{"formula": "Al4Te2SeS", "sg": "P31m", "xc": "PET-MAD-S 1.6+D3(BJ) (machine-learned potential)", "Voigt–Reuss–Hill shear modulus [GPa]": 15.29, "Young's modulus (Voigt–Reuss–Hill average) [GPa]": 37.74, "highest phonon frequency at q = 0 for the cell used in the calculation [cm-1]": 452.7, "configurational energy (P3m1 ordering taken as zero) [meV per atom]": -4.018, "Poisson's ratio (Voigt–Reuss–Hill average)": 0.234}
{"formula": "scandium aluminate", "sg": "R-3", "xc": "SevenNet-0 (machine-learned potential)", "lowest Γ-point phonon frequency excluding acoustic modes (imaginary reported as negative) [cm-1]": 219.6}